Calculated properties

Calculations on K3Ca2HgF9 in P-3m1 with r²SCAN yield an E_f of -3.16 eV atom⁻¹.
With r²SCAN, we obtain for Ge8PdY4 in #25 a mean atomic volume of 20.8 Å³/atom.
With r²SCAN, we obtain for CaPd4Sn3Sr2 in #115 an interband ε2 at 0.5 eV of 65, an interband ε2 at 0.75 eV of 46, an interband ε2 at 1 eV of 31, an interband ε2 at 1.25 eV of 21, an interband ε2 at 1.5 eV of 15 and an interband ε2 at 2 eV of 8.4.
With HSE06, we obtain for Ag2Br8Se in #2 a calculated direct band gap of 1.85 eV and a calculated band gap with SOC of 1.66 eV.